compound; system; method; remark; minimum principal static relative permittivity; intermediate principal static relative permittivity; maximum principal static relative permittivity
Al/V co-substituted anatase TiO2 with 1 Al and 1 V on the Ti sublattice per 16 f.u.; lowest-energy configuration found, relaxed to zero stress, space group P1, parent anatase axes with a ≤ b, single domain at 0 K and constant strain; LDA; "the same calculation in r2SCAN+rVV10 missed its lab check; the cell is polar, so this may be a frozen ferroelectric's response"; 27.2; 45.5; 54.1
rutile TiO2 with 2 Ga for Ti and 2 Ta for Ti in 8 formula units; lowest arrangement found, stress-free, space group Imm2, the ideal rutile cell's axes a ≤ b, single domain at 0 K and fixed strain; LDA; "the same calculation in r2SCAN+rVV10 missed its lab check; functionals disagree on whether it's polar; the cell is polar, so this may be a frozen ferroelectric's response; undoped rutile TiO2 comes out much too soft"; 63.1; 64.5; 193
SrTiO3 perovskite; (111)-oriented film under -3% biaxial strain, space group C2/m, pseudocubic axes with a ≤ b ≤ c, single domain, 0 K, constant strain; LDA; "the same calculation in r2SCAN+rVV10 missed its lab check; functionals disagree over twofold along one direction; omits the quantum motion that keeps real SrTiO3 non-polar"; 117; 143; 186
perovskite SrTiO3 with 3 Sr replaced by Ba in a supercell of 4 formula units; lowest arrangement found, (001) film at +1% biaxial strain, space group Pmm2, pseudocubic axes a ≤ b, single domain at 0 K and fixed strain; LDA; "the same calculation in r2SCAN+rVV10 missed its lab check; for one orientation of the dopants; the cell is polar, so this may be a frozen ferroelectric's response; omits the quantum motion that keeps real SrTiO3 non-polar"; 43.7; 80.1; 230
perovskite SrTiO3 with 1 Ti for Sr and 1 Sr vacancy in 4 formula units; lowest arrangement found, stress-free, space group P1, pseudocubic axes a ≤ b ≤ c, single domain at 0 K and fixed strain; LDA; "the same calculation in r2SCAN+rVV10 missed its lab check; omits the quantum motion that keeps real SrTiO3 non-polar"; 15.8; 28.4; 37.1
(Mg, Sb) co-doped rutile TiO2 with 1 Mg and 2 Sb on Ti sites in 8 formula units; Imm2 symmetry, lowest in energy of the configurations tested, zero-stress cell, axes as in ideal rutile (a ≤ b), single domain at constant strain and 0 K; r2SCAN+rVV10 with PBEsol's Born charges and ε∞; "this method missed its lab check; functionals disagree over twofold along one direction; the cell is polar, so this may be a frozen ferroelectric's response; undoped rutile TiO2 comes out much too soft"; 31.8; 62.9; 178
La/Na-substituted SrTiO3 in the perovskite structure (1 Sr-site La and 1 Sr-site Na per 8 f.u.); most favorable arrangement found, cell and ions relaxed, space group C2, pseudo-cubic axes with a ≤ b ≤ c, monodomain fixed-strain response at 0 K; PBEsol; "the same calculation in r2SCAN+rVV10 missed its lab check; a very soft mode makes the permittivity uncertain along one axis; functionals disagree over twofold along one direction; functionals disagree on whether it's polar; the cell is polar, so this may be a frozen ferroelectric's response; omits the quantum motion that keeps real SrTiO3 non-polar"; 225; 378; 1100
SrZrO3 perovskite; (001)-oriented film under -3% biaxial strain, space group P21/m, pseudocubic axes with a ≤ b, single domain, 0 K, constant strain; r2SCAN+rVV10 with PBEsol's Born charges and ε∞; not checked against measurements; 24.9; 27.3; 58.7
perovskite PbZrO3; stress-free, space group R3c, pseudocubic axes a ≤ b ≤ c, single domain at 0 K and fixed strain; PBEsol; "not checked against measurements; the cell is polar, so this may be a frozen ferroelectric's response"; 44.3; 83.5; 85.2
perovskite SrHfO3 with 1 Mg for Sr in 8 formula units; stress-free, space group Pm, pseudocubic axes a ≤ b ≤ c, single domain at 0 K and fixed strain; r2SCAN+rVV10 with PBEsol's Born charges and ε∞; this method missed its lab check; 22.6; 25.1; 28.1
Ruddlesden-Popper Sr3Hf2O7; (001) film at -2% biaxial strain, space group C2/c, the ideal Ruddlesden-Popper cell's axes a ≤ b, single domain at 0 K and fixed strain; PBEsol; not checked against measurements; 17.3; 25.8; 36.6
(Al, Ta) co-doped rutile TiO2 with 1 Al and 1 Ta on Ti sites in 8 formula units; lowest-energy configuration found, relaxed at zero stress, space group Cm, ideal rutile axes a ≤ b, single domain, clamped, 0 K; r2SCAN+rVV10 with PBEsol's Born charges and ε∞; "this method missed its lab check; the cell is polar, so this may be a frozen ferroelectric's response; undoped rutile TiO2 comes out much too soft"; 85.3; 89.0; 146
8-formula-unit perovskite SrHfO3 cell containing 1 Ca in place of Hf and 1 vacant O site; most favorable arrangement found, cell and ions relaxed, space group P1, pseudo-cubic axes with a ≤ b ≤ c, monodomain fixed-strain response at 0 K; r2SCAN+rVV10 with PBEsol's Born charges and ε∞; this method missed its lab check; 23.9; 27.7; 33.5
perovskite SrTiO3 with 7 Ti replaced by Sn in a supercell of 8 formula units; single quasirandom supercell, lattice fixed at its zero-stress parameters, P-1 phase, a ≤ b ≤ c in pseudocubic notation, single-domain state at 0 K; PBEsol; "the same calculation in r2SCAN+rVV10 missed its lab check; omits the quantum motion that keeps real SrTiO3 non-polar"; 20.4; 21.9; 24.6
perovskite SrHfO3 with 1 Ga for Hf and 1 Ta for Hf in 8 formula units; lowest arrangement found, stress-free, space group P-1, pseudocubic axes a ≤ b ≤ c, single domain at 0 K and fixed strain; PBEsol; the same calculation in r2SCAN+rVV10 missed its lab check; 28.2; 31.3; 40.0
rocksalt MgO/BeO (001) superlattice; 3 and 1 cation planes in turn, stress-free, space group P21, pseudocubic axes a ≤ b, single domain at 0 K and fixed strain; r2SCAN+rVV10 with PBEsol's Born charges and ε∞; "not checked against measurements; functionals disagree over twofold along one direction; functionals give different space groups; r2SCAN+rVV10 misses the rise in permittivity seen in real (Be,Mg)O films"; 8.77; 9.35; 12.3
anatase-type TiO2–ZrO2 superlattice with (100) stacking; 1 and 1 cation planes in turn, stress-free, space group P21/m, the ideal anatase cell's axes, single domain at 0 K and fixed strain; r2SCAN+rVV10 with PBEsol's Born charges and ε∞; this method missed its lab check; 12.9; 28.0; 38.5
perovskite SrTiO3 with 1 Sr replaced by Ba in a supercell of 4 formula units; (001) film at +1% biaxial strain, space group Pmm2, pseudocubic axes a ≤ b, single domain at 0 K and fixed strain; r2SCAN+rVV10 with PBEsol's Born charges and ε∞; "this method missed its lab check; for one orientation of the dopants; the cell is polar, so this may be a frozen ferroelectric's response; omits the quantum motion that keeps real SrTiO3 non-polar"; 52.1; 101; 220
Al-doped rutile TiO2 with 2 Al replacing Ti and 1 O vacancy per 8 formula units; lowest arrangement found, (100) film at 0% biaxial strain, space group Cm, the ideal rutile cell's axes, single domain at 0 K and fixed strain; PBEsol; "the same calculation in r2SCAN+rVV10 missed its lab check; undoped rutile TiO2 comes out much too soft"; 28.2; 29.4; 78.4
TiO2 (rutile, 8 f.u.) with Be-for-Ti substitution (×1) and interstitial Be (×1); lowest-energy configuration found, relaxed to zero stress, space group P1, ideal rutile axes with a ≤ b, single domain at 0 K and constant strain; PBEsol; "the same calculation in r2SCAN+rVV10 missed its lab check; the rutile cell is partly reconstructed; a very soft mode makes the permittivity uncertain along one axis; the cell is polar, so this may be a frozen ferroelectric's response; undoped rutile TiO2 comes out much too soft"; 65.0; 79.2; 338
rutile TiO2 with 1 Sc for Ti and 1 interstitial Li in 8 formula units; lowest arrangement found, stress-free, space group P1, the ideal rutile cell's axes a ≤ b, single domain at 0 K and fixed strain; PBEsol; "the same calculation in r2SCAN+rVV10 missed its lab check; functionals disagree on whether it's polar; the cell is polar, so this may be a frozen ferroelectric's response; undoped rutile TiO2 comes out much too soft"; 53.9; 127; 168
rutile TiO2 with 1 Al for Ti and 1 interstitial H in 8 formula units; lowest arrangement found, (110) film clamped to the lattice of MoO2, space group P1, the ideal rutile cell's axes a ≤ b, single domain at 0 K and fixed strain; LDA; "the same calculation in r2SCAN+rVV10 missed its lab check; undoped rutile TiO2 comes out much too soft"; 34.2; 48.6; 78.4
Ruddlesden-Popper-type Sr3Zr2O7; (001) film at -2% biaxial strain, space group Cmc21, the ideal Ruddlesden-Popper cell's axes a ≤ b, single domain at 0 K and fixed strain; LDA; not checked against measurements; 19.1; 27.4; 31.5
anatase cell of 8 TiO2 units in which strontium replaces 2 of the titanium atoms and 2 oxygen atoms are missing; lowest-energy configuration in the search, zero-stress geometry, symmetry P-1, a ≤ b along the parent anatase axes, single-domain crystal at constant strain, 0 K; PBEsol; "the same calculation in r2SCAN+rVV10 missed its lab check; the anatase cell is probably only metastable; the anatase cell is partly reconstructed"; 11.2; 14.9; 17.8